TaScMn₂O₆ (P2₁/c, monoclinic) was studied in r2SCAN+U, where its K0 equals 181 GPa.